First-principles data

Within LDA on r²SCAN+rVV10 geometries, an M-phase (P21/c) HfO2 (-111) film with 6 layers of metal ions and vacuum on both sides (with 2 H2O taken up on each face, doped with 1 Si for Hf per 44 Å² cell, dopants in the middle layers) (remark: not checked against measurements; sensitive to the arrangement of H) is found to have a doping-induced change in vacuum-level offset (absolute value) of 0.05 eV.